DFT-HSE06 predicts that oxygen at an interstitial site (O_i) in AlN (charge state +1, 1 unpaired electron) has an interatomic distance r_O–N (2nd nearest N) of 2.50 Å and a radial O–N force constant k_r (2nd closest neighbouring N atom) of 3.8 eV/Å².